First-principles data

formula  symmetry  system  functional  remark  specific surface energy [J m⁻²]  measured
Te-I  -  (0001) surface, film thickness 5.9 Å  LDA  -  0.29  -
Co<sub>2</sub>Cr  I4/mmm  (110) surface, film thickness 10.4 Å  PBEsol  doubtful  3.49  -
Al<sub>2</sub>PAs  R3m  (11-20) surface, film thickness 9.9 Å  LDA  doubtful: it includes the strain energy of another functional's geometry  1.02  -
alpha-quartz SiO2  P3121  (0001) surface, 9.1 Å film  PET-MAD-S 1.6 (machine-learned potential)  -  2.54  SiO2 (quartz, P3121): mean surface energy 0.78 J/m² (powder)
Pb2SnSeTe2  Imm2  (100) surface, 4.4 Å film  PET-OMat-S (machine-learned potential)  -  0.15  -
Ag2O3  Fdd2  (010) surface, 6.4 Å film  MACE-MPA-0+D3(BJ) (machine-learned potential)  -  1.07  -
arsenopyrite (FeAsS)  -  (100) surface, film thickness 5.2 Å  CHGNet 0.3.0 (machine-learned potential)  -  0.77  -
In3P2Sb  I-4m2  (100) surface, 6.5 Å film  PET-OMat-S (machine-learned potential)  -  0.48  -
NiTiSi<sub>2</sub>  Pmn2<sub>1</sub>  (100) surface, film thickness 9.5 Å  PBEsol  -  1.60  -
full-Heusler Fe<sub>2</sub>MnSi  -  (110) surface, film thickness 7.8 Å  PBEsol  doubtful  2.69  -
zinc-blende GaP  -  (110) surface, film thickness 5.8 Å  PBE  -  0.80  surface energy 1.5 J/m² (single crystal, (110) face, indentation bend fracture)
ferroelectric NbLiO<sub>3</sub>  -  (11-20) surface, film thickness 7.8 Å  PBE  -  1.02  -
RuMoN<sub>2</sub>  P6<sub>3</sub>/mmc  (11-20) surface, film thickness 7.2 Å  PW91  doubtful: it includes the strain energy of another functional's geometry  1.79  -
NbN  I4<sub>1</sub>md  (110) surface, film thickness 5.1 Å  PBE  doubtful: it includes the strain energy of another functional's geometry  2.76  -
NbTi<sub>2</sub>Zr<sub>2</sub>N<sub>5</sub>  Immm  (010) surface, film thickness 8.8 Å  PET-OMAD-S (machine-learned potential)  -  1.22  -
In<sub>6</sub>PN<sub>5</sub>  P31m  (10-10) surface, film thickness 10.9 Å  r2SCAN  -  1.38  -